Calculated properties

Within HSE06, substitutional magnesium on the zirconium site in monoclinic zirconia (charge -1, spin 1/2, about C1 symmetry, nucleus: Mg with 6 O at 2.02 to 2.23 Å, part of the defect, 2.18 Å from the atom with the most spin) (remark: this charge is never the stable one; the isotropic part lacks core polarization) is found to have a smallest-magnitude principal value of the ²⁵Mg hyperfine tensor of 1.49 MHz, a ²⁵Mg HFC principal component Aii (middle in magnitude) of 2.24 MHz and a ²⁵Mg HFC principal component Aii (largest in magnitude) of 2.25 MHz.
Within HSE06, substitutional magnesium on the titanium site in rutile titanium dioxide (charge -1, spin 1/2, about Cs symmetry, nucleus: Mg with 6 O at 2.03 to 2.08 Å, part of the defect, 2.08 Å from the atom with the most spin) (remark: this charge is never the stable one; the isotropic part lacks core polarization) is found to have a smallest-magnitude principal value of the ²⁵Mg hyperfine tensor of 1.66 MHz, a ²⁵Mg HFC principal component Aii (middle in magnitude) of 2.45 MHz and a ²⁵Mg HFC principal component Aii (largest in magnitude) of 2.51 MHz.